Computed values

compound & space group & system & functional & remark & result \\
\hline
cubic AlAs & - & interstitial Br diffusion, path: the lowest for long-range travel, charge +1 & PBEsol & not checked against measurements & migration energy 1.29 eV; migration volume ΔV$_m$ = ∂E$_m$/∂P 4.8 Å3; dE_m/dε for in-plane biaxial strain, (001) plane (ε > 0 in tension, min. over orientations) -63 meV/%; maximum ∂E$_m$/∂ε$_{biax}$ over orientations, (001) plane, tensile strain positive 61 meV/%; minimum strain derivative of the migration barrier over orientations, uniaxial stress along [110] (tensile strain positive) -36 meV/%; (∂E$_m$/∂ε)_max over orientations, uniaxial stress along [110], tension positive 30 meV/% \\
Ag & Fm-3m & Mo migration by the vacancy mechanism, path: the lowest for long-range travel, on Ag's site, paired with a vacancy of Ag & RPBE & - & migration energy 0.86 eV \\
Al$_3$Ni$_2$ & P-3m1, trigonal & vacancy-mediated migration of Mo, on Ni's site, paired with a vacancy of Ni & optB86b-vdW on r²SCAN geometries & not checked against measurements; an upper bound; activation energies built on it missed their lab check & in-plane migration barrier, (001) plane 2.33 eV; upper bound on the migration barrier for three-dimensional diffusion 3.02 eV; energy of the highest solute–vacancy exchange transition state above the lowest-energy solute–vacancy pair 1.96 eV \\
TaB$_2$ & P6/mmm, hexagonal & vacancy-mediated migration of Sn, on Ta's site, paired with a vacancy of Ta & PBEsol on r²SCAN geometries & not checked against measurements; activation energies built on it missed their lab check & in-plane migration barrier, (001) plane 5.30 eV; upper bound on the migration barrier for three-dimensional diffusion 8.22 eV; energy of the highest solute–vacancy exchange transition state above the lowest-energy solute–vacancy pair 1.08 eV \\
NiSi$_2$ & Fm-3m, cubic & interstitial Au diffusion & RPBE on r²SCAN geometries & not checked against measurements & barrier to long-range 3D migration 1.62 eV; solution energy at the highest saddle point, relative to bulk Au 4.76 eV \\
diffusion of the pair of substitutional Co and a vacancy on Al sites in bulk CsCl-type RhAl & - & - & PBEsol & not checked against measurements & E$_m$ 2.74 eV \\
RuSi & Pm-3m & Sc migration by the vacancy mechanism, on Ru's site, paired with a vacancy of Ru & PBEsol on r²SCAN geometries & not checked against measurements; an upper bound; activation energies built on it missed their lab check & barrier to long-range 3D migration 3.73 eV; energy of the highest solute–vacancy exchange transition state above the lowest-energy solute–vacancy pair 2.37 eV \\
AlTiN$_2$ & I4$_1$/amd, tetragonal & interstitial Sb diffusion, an ordered alloy & r2SCAN & not checked against measurements & diffusion barrier along [100] 2.63 eV; in-plane migration barrier, (001) plane 2.88 eV; barrier to long-range 3D migration 3.16 eV; solution energy at the highest saddle point, relative to bulk Sb 17.25 eV; true interstitial energy above the ground-state configuration on a host lattice site 1.41 eV; direct interstitial hopping barrier (no intermediate substitutional configuration) 1.21 eV \\
HfC & Fm-3m, cubic & interstitial Ta diffusion & PBEsol on r²SCAN geometries & not checked against measurements & barrier to long-range 3D migration 1.55 eV; solution energy at the highest saddle point, relative to bulk Ta 11.53 eV \\
diffusion of the pair of substitutional Nb and a vacancy on Al sites along the Σ5 (310)[001] symmetric tilt grain boundary in CsCl-type IrAl & - & - & RPBE & not checked against measurements & migration energy barrier in the [001] direction 2.55 eV; migration energy barrier in the [1-30] direction 4.67 eV; excess migration barrier over bulk for the easiest direction -0.94 eV; migration barrier in the easiest direction minus the bulk's, plus the segregation energy -2.21 eV \\
Nb2N & P-31m & In migration by the interstitial mechanism & r2SCAN & not checked against measurements; a lower, disordered structure isn't counted & in-plane migration barrier, (001) plane 0.77 eV; barrier to long-range 3D migration 2.01 eV; solution energy at the highest saddle point, relative to bulk In 9.27 eV; true interstitial energy above the ground-state configuration on a host lattice site 0.16 eV; direct interstitial hopping barrier (no intermediate substitutional configuration) 0.61 eV \\
VN & P-6m2, hexagonal & vacancy-mediated migration of Zn, on V's site, paired with a vacancy of V & r2SCAN & not checked against measurements; a structure wasn't relaxed in its final electronic state; activation energies built on it missed their lab check & in-plane migration barrier, (001) plane 2.54 eV; upper bound on the migration barrier for three-dimensional diffusion 3.11 eV; energy of the highest solute–vacancy exchange transition state above the lowest-energy solute–vacancy pair 1.06 eV \\
Ti$_2$CN & I4$_1$/amd, tetragonal & Ti-vacancy-assisted migration of Ti-site Ta, an ordered alloy & PBEsol on r²SCAN geometries & not checked against measurements; activation energies built on it missed their lab check & diffusion barrier along [100] 4.99 eV; upper bound on the migration barrier for three-dimensional diffusion 5.75 eV; energy of the highest solute–vacancy exchange transition state above the lowest-energy solute–vacancy pair 4.99 eV \\
Ni$_2$Si & Pnma, orthorhombic & vacancy-mediated migration of Os, on Ni's site, paired with a vacancy of Ni, axes b < a < c & RPBE on r²SCAN geometries & not checked against measurements; activation energies built on it missed their lab check & diffusion barrier along [010] 1.57 eV; upper limit of the migration energy within the (100) plane 2.30 eV; upper bound on the migration barrier for three-dimensional diffusion 2.61 eV; energy of the highest solute–vacancy exchange transition state above the lowest-energy solute–vacancy pair 1.57 eV \\
diffusion of the B interstitial or interstitialcy along the Σ5 (310)[001] symmetric tilt grain boundary in diamond-cubic Si & - & charge +1 & HSE06 & not checked against measurements; no finite-size charge correction & migration energy barrier in the [001] direction 0.86 eV; migration energy barrier in the [1-30] direction 0.83 eV; excess migration barrier over bulk for the easiest direction 0.06 eV \\
IrSi & Pnma, orthorhombic & vacancy-mediated migration of Co, on Ir's site, paired with a vacancy of Ir, axes b < a < c & PBEsol on r²SCAN geometries & not checked against measurements; activation energies built on it missed their lab check & diffusion barrier along [010] 2.88 eV; upper limit of the migration energy within the (100) plane 3.09 eV; upper bound on the migration barrier for three-dimensional diffusion 3.29 eV; energy of the highest solute–vacancy exchange transition state above the lowest-energy solute–vacancy pair 2.79 eV \\